Calculated properties

Task: estimate the r2SCAN result for CaTi(PO4)2 in P-3m1.
Answer: closest P–O contact distance 1.50 angstrom, closest Ti–O contact distance 1.93 angstrom and closest Ca–O contact distance 2.54 angstrom

Q: What does r2SCAN give for ScMg2Sn3 intermetallic in #65?
A: The closest Mg–Sn contact distance is 3.11 angstrom and the closest Sc–Sn contact distance is 3.11 angstrom.